Si(110) covered with hydrogen except at the reacting site, band of the symmetric Si-H stretch of SiH2 bonded to Cl and Si (one mode per cell) at the reacting site after the step SiH2Cl2(g) → SiH2Cl* + Cl* (at two bonded surface atoms (bare Si and bare Si)), 1.3 nm² cell by PBEsol (remark: the product may have lower forms) => avg. bond length (stretching bonds) 1.497 Å
α-cristobalite SiO2(101) with 4.9 single silanols per nm², band of the O-H stretch of hydrogen-bonded OH bonded to Si (the higher in wavenumber of 2 such; one mode per cell) at the reacting site after the step O-H* + SiMe2(NMe2)2 → O-SiMe(NMe2)2* + CH4, 1.6 nm² cell by r²SCAN+rVV10 (remark: the product may have lower forms) => avg. bond length (stretching bonds) 0.974 Å, Cartesian interatomic force constant along the bond 44.8 eV/Å², HB length (H...O) 2.11 Å